Simulation summary

Formula, Space group, Case, Functional, Remark, Formation enthalpy [eV]
Pt₂Pd₇, "P-62m, no. 189", "neutral Pt vacancy defect (Vac_Pt), 27-atom cell, Pd-rich", PBEsol, -, 1.61
ZrI₂, -, "neutral I vacancy defect (Vac_I) (site 2 of 2) in a sheet, 36-atom cell, I-rich", PBEsol, -, 3.23
Ca2AgGa3Al4, P-4m2, "neutral Ca interstitial, 30-atom cell, from the pure elements", LDA, doubtful: it includes the strain energy of another functional's geometry, 1.89
Fe3Pd5, Cmmm, "neutral Fe vacancy (next to 4 Fe and 8 Pd), 32-atom cell, Pd-rich", SevenNet-0 (machine-learned potential), -, 0.59
InGaAlP₃, "Pm, no. 6", "neutral In on the P site (In_P) (next to 1 Al, 1 Ga and 2 In), 24-atom cell, from the pure elements", PBEsol, doubtful, 2.85
Sc7Ge2Te2, Imm2, "neutral Te-on-Ge antisite, 33-atom cell, from the pure elements", r2SCAN, -, -0.04
ScOF, "Fddd, no. 70", "neutral F vacancy defect (Vac_F), 48-atom cell, from the pure elements", LDA, doubtful: it includes the strain energy of another functional's geometry, 6.96
TiPt₂SSe₅, "P3m1, no. 156", "neutral Pt vacancy defect (Vac_Pt) (next to 6 Se), 36-atom cell, from the pure elements", optB88-vdW, doubtful: it includes the strain energy of another functional's geometry, 2.90
Nb₂Fe, "I4/mmm, no. 139", "neutral Fe vacancy defect (Vac_Fe), 27-atom cell, Nb-rich", MACE-MPA-0 (machine-learned potential), -, 1.73
Ti₃Ir₂NiInAl₂, "Amm2, no. 38", "neutral Ni on the Ir site (Ni_Ir), 27-atom cell, from the pure elements", rMS-RPBEl, doubtful: it includes the strain energy of another functional's geometry, 1.19
CdZnS₂, "F-43m, no. 216", "neutral S vacancy defect (Vac_S) (next to 4 Cd), 32-atom cell, from the pure elements", r2SCAN+D3(BJ), doubtful: it includes the strain energy of another functional's geometry, 2.40
MgRh2NiN, P4/mmm, "neutral Mg vacancy, 30-atom cell, from the pure elements", SOGGA11, doubtful: it includes the strain energy of another functional's geometry, 2.30
Cd₃InAlO₆, "R3m, no. 160", "neutral H interstitial (Hᵢ), 33-atom cell, from the pure elements", LDA, doubtful: it includes the strain energy of another functional's geometry, -0.55
YGaGe, "P3m1, no. 156", "neutral Y vacancy defect (Vac_Y), 24-atom cell, from the pure elements", r2SCAN, -, 3.08
SnGeSi12, R3m, "neutral O interstitial, 56-atom cell, from the pure elements", MS-PBEl, doubtful: it includes the strain energy of another functional's geometry, -2.44
sudovikovite (PtSe₂), -, "neutral Pt vacancy defect (Vac_Pt), 27-atom cell, Pt-rich", rev-vdW-DF2, "doubtful: the cell, or its vacuum, may be too small for this result", 2.11
Ti₆FeIn₂, "P-62m, no. 189", "neutral Fe on the In site (Fe_In), 27-atom cell, from the pure elements", PBEsol, -, 0.75
Cu2ZnGaTe4, I-42m, "neutral Cu-on-Zn antisite, 32-atom cell, from the pure elements", MACE-MPA-0 (machine-learned potential), -, 0.87
Zr₂TiGeO₈, "Cmm2, no. 35", "neutral Ge on the Zr site (Ge_Zr) (site 1 of 2), 24-atom cell, from the pure elements", vdW-DF, doubtful: it includes the strain energy of another functional's geometry, 6.16
Ca6FeN5, P63/mcm, "neutral Fe-on-Ca antisite, 24-atom cell, from the pure elements", MS0, doubtful: it includes the strain energy of another functional's geometry, 1.74
Hf₃N₂O₃, "Cmc2₁, no. 36", "neutral N vacancy defect (Vac_N) (3-fold site), 32-atom cell, from the pure elements", PBEsol, -, 4.65
TaNbMo₂C₂, "P3m1, no. 156", "neutral B interstitial (Bᵢ), 24-atom cell, from the pure elements", PET-OMAD-S (machine-learned potential), -, -0.07
MgCu5, P6/mmm, "neutral Cu vacancy (12-fold site), 36-atom cell, Cu-rich", LDA, doubtful: it includes the strain energy of another functional's geometry, 1.48
Y4Au3Zn, Pmm2, "neutral Au vacancy (site 2 of 3), 32-atom cell, from the pure elements", r2SCAN, -, 2.31